Computed values

With r²SCAN, we obtain for Am(CN2)Cl (space group P21/m, No. 11) an electrons per atom (filled shells, Am 6d) of 1.3, a band centre from the valence band top (filled shells, Am 6d) of -4.39 eV, an electrons per atom (filled shells, Am 5f) of 6.3, a band centre from the valence band top (filled shells, Am 5f) of -0.89 eV, an electrons per atom (filled shells, C 2p) of 1.9 and a band centre from the valence band top (filled shells, C 2p) of -5.63 eV. With r²SCAN, we obtain for the 119Sn Mössbauer spectrum of NiAu3Sn6 (space group P21/c) a mean isomer shift against CaSnO3 or SnO2 of 2.37 mm/s.